DFT results

Calculations on niobium incorporated on the molybdenum sublattice in tetragonal MoPt₂Cu [P4/mmm] (substitution level 1/8) with r²SCAN+SOC yield a substitution energy of -0.93 eV. With DFT (LDA), we obtain for P substituting for Se (site 1 of 4) in In3GaSe4 [P-6m2] (1 in 24) (remark: doubtful: it includes the strain energy of another functional's geometry) a substitution energy of 1.27 eV. With hybrid DFT (HSE06), we obtain for calcium incorporated on the lithium sublattice in cubic LiTiIrSi [F-43m] (substitution level 1/16) (remark: doubtful: it includes the strain energy of another functional's geometry) a substitution energy of 3.77 eV. With hybrid DFT (HSE06), we obtain for zinc incorporated on the copper sublattice in tetragonal BeCu₂SiTe₄ [I-42m] (substitution level 1/8) (remark: doubtful: it includes the strain energy of another functional's geometry) a substitution energy of 0.49 eV.